When the aqueous cleavage of the Si-N bond of Si(NH2)3-NHSi(CH3)3 (a cluster model of SiCN) by HF (3 further explicit waters, etchant at 1 mol/L, associative path) is calculated with PBE0-D3(BJ)/SMD//B3LYP-D4 (remark: this method missed its lab check; in ωB97M-V/SMD it lies below a neighboring minimum, so is no barrier from that side), the G(TS2) − G(separated reactants) for H transfer at 25 °C is -19.5 kJ mol⁻¹.
We ran PBE0-D3(BJ)/SMD//B3LYP-D4 on the aqueous cleavage of the Si-O bond of Si(CH3)3-OSiH3 (a cluster model of a low-k organosilicate) by HF2⁻ (3 further explicit waters, etchant at 1 mol/L, associative path) (remark: this method missed its lab check; in ωB97M-V/SMD it lies below a neighboring minimum, so is no barrier from that side) and found that its ΔG‡ of the second TS (Si–O scission with H transfer, 25 °C) measured from the separated reactants is 84.7 kJ mol⁻¹.
We ran ωB97M-V/C-PCM//B3LYP-D4 on the aqueous cleavage of the Nb-O bond of NbO(OH)2-ONbO(OH)2 (a cluster model of Nb2O5) by H3PO4 (3 further explicit waters, etchant at 1 mol/L, a path on which the metal first binds the new group) (remark: this method missed its lab check; in ωB97M-V/SMD it lies below a neighboring minimum, so is no barrier from that side; includes the metal's uptake of water; the metal may hold too few waters; forms with a further bridge, which can be much lower, were left out) and found that its G(TS2) − G(separated reactants) for H transfer at 25 °C is -6.4 kJ mol⁻¹ and its ΔG_TS4 relative to the sum of the isolated reactants (Nb-O scission, T = 25 °C) is -9.5 kJ mol⁻¹.
When aqueous H₂O₂ oxidation of the Ge-Si bond in a Ge(OSiH₃)(SiH₃)₂-SiH₃ cluster representing SiGe with a native oxide layer (extra explicit H2O: 3, etchant: 1 mol/L, reaction type: multistep oxidation) is calculated with r2SCAN-D4/SMD//B3LYP-D4 (remark: this method missed its lab check; no saddle was found, so a constrained structure stands in for it), the Gibbs energy at 25 °C of the second transition state, where the germanium–silicon bond breaks, referenced to infinitely separated reactants is 75.6 kJ mol⁻¹.
We ran ωB97M-V/C-PCM//B3LYP-D4 on Si-O bond breaking by aqueous HF/HCl etchant in the Si(OSiH₃)₂(CH₃)-OSiH₃ cluster model of low-k carbon-doped oxide (3 more waters included explicitly, 1 mol dm⁻³ etchant with its components already associated, proceeds associatively) (remark: this method missed its lab check; in ωB97M-V/SMD it lies below a neighboring minimum, so is no barrier from that side) and found that its Gibbs energy at 25 °C of the second transition state, where the silicon–oxygen bond breaks, referenced to infinitely separated reactants is 52.6 kJ mol⁻¹.
We ran PBE0-D3(BJ)/SMD//B3LYP-D4 on Si–N bond cleavage in the silicon nitride cluster model Si(NH₂)₃-N(SiH₃)₂ by HF with H₃PO₄ in aqueous solution (3 more waters included explicitly, 1 mol dm⁻³ etchant with its components already associated, proceeds associatively) (remark: this method missed its lab check; in ωB97M-V/SMD it lies below a neighboring minimum, so is no barrier from that side) and found that its G(TS2) − G(separated reactants) for H transfer at 25 °C is -58.7 kJ mol⁻¹.
We ran ωB97M-V/SMD//B3LYP-D4 on aqueous Si–O scission in a Si(OSiH₃)₂(OH)-OSiH₃ cluster used to model SiO₂ (H2O as the attacking species, ethylenediamine as the promoter) (with 3 extra explicit water molecules and 1 M etchant, via an associative route) (remark: this method missed its lab check; in ωB97M-V/SMD it lies below a neighboring minimum, so is no barrier from that side) and found that its G(TS2) − G(separated reactants) for H transfer at 25 °C is 35.6 kJ mol⁻¹.
When the silicon nitride wet-etch step in which aqueous H₃O⁺ breaks the Si-N bond of the model cluster Si(OH)₃-NHSiH₃ by acid hydrolysis (with 3 extra explicit water molecules and 1 M etchant, via an associative route) is calculated with ωB97M-V/C-PCM//B3LYP-D4 (remark: this method missed its lab check; in ωB97M-V/SMD it lies below a neighboring minimum, so is no barrier from that side), the G(TS2) − G(separated reactants) for H transfer at 25 °C is 28.4 kJ mol⁻¹.
When aqueous-phase scission of the silicon–oxygen bond in Si(OH)₃-OSiH₃ (a molecular model for SiO₂) by HF (with 2 extra explicit water molecules and 1 M etchant, via an associative route) is calculated with ωB97M-V/C-PCM//B3LYP-D4 (remark: this method missed its lab check; in ωB97M-V/SMD it lies below a neighboring minimum, so is no barrier from that side), the G(TS2) − G(separated reactants) for H transfer at 25 °C is 51.3 kJ mol⁻¹ and the TS3 free energy vs. free reactants (Si-O bond rupture, 25 °C) is 42.9 kJ mol⁻¹.
When HCl attack on Ga(OH)₂(H₂O)–OSn(OH)₃ with rupture of the Ga–O bond in aqueous solution (molecular model of indium, gallium, zinc or tin oxides such as IGZO or ITO) (3 extra explicit H2O, [preassociated etchant] = 1 M, via initial coordination of the entering group to the metal) is calculated with ωB97M-V/SMD//B3LYP-D4 (remark: this method missed its lab check; the vibrations don't confirm a saddle; includes the metal's uptake of water; the metal may hold too few waters; forms with a further bridge, which can be much lower, were left out), the Gibbs energy at 25 °C of the second transition state, where the gallium–oxygen bond breaks, referenced to infinitely separated reactants is -83.2 kJ mol⁻¹.
When the aqueous cleavage of the Si-O bond of Si(OSiH3)2(CH3)-OSiH3 (a cluster model of a low-k organosilicate) by water (helped by H2PO4⁻) (with 3 extra explicit water molecules and 1 M etchant, via an associative route) is calculated with ωB97M-V/SMD//B3LYP-D4 (remark: this method missed its lab check; in ωB97M-V/SMD it lies below a neighboring minimum, so is no barrier from that side), the G(TS2) − G(separated reactants) for H transfer at 25 °C is 75.4 kJ mol⁻¹.
We ran r2SCAN-D4/SMD//B3LYP-D4 on the reaction of the HF₂⁻ anion with Si(OH)₂F–OSi(OH)₃ (model compound for SiO₂) that cleaves the Si–O linkage in water (with 3 extra explicit water molecules and 1 M etchant, via an associative route) (remark: this method missed its lab check; in ωB97M-V/SMD it lies below a neighboring minimum, so is no barrier from that side) and found that its G(TS2) − G(separated reactants) for H transfer at 25 °C is 6.0 kJ mol⁻¹.
When Si-O bond cleavage in Si(OH)₃-OH by HF in aqueous solution (with 2 extra explicit water molecules and 1 M etchant, via an associative route) is calculated with PBE0-D3(BJ)/SMD//B3LYP-D4 (remark: this method missed its lab check; in ωB97M-V/SMD it lies below a neighboring minimum, so is no barrier from that side), the TS2 free energy vs. free reactants (2 H transfers, 25 °C) is 48.7 kJ mol⁻¹.
When the aqueous cleavage of the Si-N bond of Si(OH)-NH at a corner of the cage Si4(NH)6, whose other corners bear H (a cluster model of silicon nitride) by acid hydrolysis with H3O⁺ (with 3 extra explicit water molecules and 1 M etchant, via an associative route) is calculated with ωB97M-V/C-PCM//B3LYP-D4 (remark: this method missed its lab check; in ωB97M-V/SMD it lies below a neighboring minimum, so is no barrier from that side), the ΔG‡ of the second TS (Si–N scission with H transfer, 25 °C) measured from the separated reactants is -18.3 kJ mol⁻¹.
When the aqueous cleavage of the Si-C bond of SiF3-CH3 (a cluster model of a low-k organosilicate) by HF2⁻ (2 further explicit waters, etchant at 1 mol/L, associative path) is calculated with ωB97M-V/C-PCM//B3LYP-D4 (remark: this method missed its lab check; in ωB97M-V/SMD it lies below a neighboring minimum, so is no barrier from that side), the free energy of the Si–F bond-forming/H-transfer transition state TS2 at 25 °C relative to the reactants at infinite separation is 43.4 kJ mol⁻¹.
We ran r2SCAN-D4/SMD//B3LYP-D4 on the aqueous cleavage of the Si-N bond of Si(NH2)2(OH)-NHSiH3 (a cluster model of silicon nitride) by water (helped by acetic acid) (3 further explicit waters, etchant at 1 mol/L, associative path) (remark: this method missed its lab check; in ωB97M-V/SMD it lies below a neighboring minimum, so is no barrier from that side) and found that its G(TS2) − G(separated reactants) for H transfer at 25 °C is -6.0 kJ mol⁻¹ and its relative Gibbs energy of TS5 (H transfer, 25 °C, separated reactants = 0) is -28.8 kJ mol⁻¹.